Within DFT-HSE06, rhombohedral KNbO3 in R3m is found to have a theoretical maximum gap around the Fermi energy of 3.826 eV and a theoretical occupied-unoccupied gap of 3.826 eV.